Calculated properties

DFT (LDA) predicts that trigonal BaSi2 has a density of states within about 0.2 eV of the Fermi energy of 0.327 states/eV per atom and an average Fermi velocity of 5.547 10⁵ m/s.

rMS-RPBEl predicts that a (010)-oriented slab of Hf2ZrIn3 (about 13 Å thick ({110} on the underlying tetragonal axes), with Sn for the outermost In) (remark: doubtful) has a density of states within about 0.2 eV of the Fermi energy of 0.626 states/eV per atom.